near-interfacial O_i defect in an a-HfO2/a-InGa3Zn2O8 stack, 5.9 Å into the amorphous InGa3Zn2O8 from interface 1, bonded to 1 Ga + 1 O + 1 Zn at charge 0, bonded to 3 Ga at charge -2 by HSE06 (remark: one site in one model; includes a wider rearrangement of the stack; not converged with the cell's size; its depth differs with its charge; this method missed its lab check) -> transition level above valence band of amorphous InGa3Zn2O8 (0/-2) 1.80 eV, transition level below conduction band of amorphous InGa3Zn2O8 (0/-2) 1.06 eV, transition level above valence band of amorphous HfO2 (0/-2) 1.42 eV, transition level below conduction band of amorphous HfO2 (0/-2) 4.14 eV
near-interface C_O in an a-Al2O3/a-InGa3Zn2O8 stack, in the amorphous InGa3Zn2O8, 1.0 Å away from interface 1 by TASK (remark: one site in one model; a metastable level in HSE06; the glass itself may hold the carrier; the same calculation in HSE06 missed its lab check) -> transition level above valence band of amorphous InGa3Zn2O8 (-1/-2) 1.78 eV